First-principles data

Calculations on the reaction Si-H* + B2H6 → Si-B2H5* + H2 (ligand exchange on a hydrogen-ended surface) on H-terminated Si(100)-(2×1) with one H per dimer atom (periodic surface cell, 1.18 nm²) with transition-state theory on HSE06-D3(BJ)//r2SCAN+rVV10 (remark: not checked against measurements; other bonds change too) yield a log10 of the gas-surface reaction rate in s⁻¹ per free site at a reactant gas pressure of 1 Torr and 100 °C of -11.5, a log10 of the gas-surface reaction rate in s⁻¹ per free site at a reactant gas pressure of 1 Torr and 200 °C of -8.5, a log10 of the gas-surface reaction rate in s⁻¹ per free site at a reactant gas pressure of 1 Torr and 300 °C of -6.5, a log10 of the gas-surface reaction rate in s⁻¹ per free site at a reactant gas pressure of 1 Torr and 400 °C of -5.1, a log10[k(100 °C)/s⁻¹], starting from the adsorbed state of -4.4 and a log10[k(200 °C)/s⁻¹], starting from the adsorbed state of -0.9.
Calculations on the reaction Si2H6(g) → Si2H5* + H* (dissociative adsorption; Si2H5 goes to the Ge atom and H to the Si atom) at the two atoms of one dimer (bare Si and bare Ge) on bare Si(001)-2×1 surface (periodic surface cell, 2.36 nm²) with transition-state theory on rev-vdW-DF2//r2SCAN+rVV10 (remark: r2SCAN+rVV10 missed its lab check on barriers) yield a log10 of the gas-surface reaction rate in s⁻¹ per free site at a reactant gas pressure of 1 Torr and 400 °C of 2.4, a log10 of the gas-surface reaction rate in s⁻¹ per free site at a reactant gas pressure of 1 Torr and 600 °C of 2.1, a log10 of the gas-surface reaction rate in s⁻¹ per free site at a reactant gas pressure of 1 Torr and 800 °C of 2.0, a log10 of the gas-surface reaction rate in s⁻¹ per free site at a reactant gas pressure of 1 Torr and 1000 °C of 2.0, a log10[k(400 °C)/s⁻¹], starting from the adsorbed state of 8.8 and a log10[k(600 °C)/s⁻¹], starting from the adsorbed state of 9.4.
With transition-state theory on HSE06-D3(BJ)//r2SCAN+rVV10, we obtain for the etch step (*O)SiF3 + CF2(g) → SiF3-CF2-*O (CF2 inserting into the Si-O back bond; once the site has reacted with 1 HF) on α-quartz SiO2(0001) with 9.7 geminal OH groups per nm² (1.44 nm^2 surface supercell) (remark: r2SCAN+rVV10 missed its lab check on barriers; a higher saddle may lie on the way) a log10 of the rate of passing over the activation barrier in s⁻¹ per available site, gas reactant at 1 Torr, 25 °C of -21.0, a log10 of the rate of passing over the activation barrier in s⁻¹ per available site, gas reactant at 1 Torr, 250 °C of -12.3, a log10 of the rate of passing over the activation barrier in s⁻¹ per available site, gas reactant at 1 Torr, 600 °C of -7.5, a log10 of the kinetic constant in s⁻¹ for the adsorbed molecule passing over the barrier at 25 °C of -15.7, a log10 of the kinetic constant in s⁻¹ for the adsorbed molecule passing over the barrier at 250 °C of -4.9 and a log10 of the kinetic constant in s⁻¹ for the adsorbed molecule passing over the barrier at 600 °C of 0.8.